Simulation summary

DFT (r2SCAN) predicts that the Bi–N complex (Bi_Si–N_Si) in diamond cubic Si (0 charge state, C_3v configuration) has a mean N–Si distance over 3 neighbors of the defect N atom in a 64-site cell with one k-point of 1.847 Å and a net integrated spin magnetization of 0 Bohr magnetons.
hybrid DFT (HSE06) predicts that the F–vacancy complex (F_O–V_Hf) in ordered Hf0.5Zr0.5O2 (#7) (ordered alloy, lowest-energy configuration for each charge state) (remark: not checked against measurements) has a change in defect formation energy at -1.5% volumetric strain under hydrostatic deformation, charge state -3, Fermi level at the VBM of 139 meV, a change in defect formation energy at +1.5% volumetric strain under hydrostatic deformation, charge state -3, Fermi level at the VBM of -146 meV, a ΔE_form (-2% biaxial strain, (001) plane, q = -3, E_F at VBM) of 27 meV, a ΔE_form (+2% biaxial strain, (001) plane, q = -3, E_F at VBM) of -186 meV, a change in defect formation energy at -1% strain under uniaxial stress along [100], charge state -3, Fermi level at the VBM of -39 meV and a change in defect formation energy at +1% strain under uniaxial stress along [100], charge state -3, Fermi level at the VBM of 24 meV.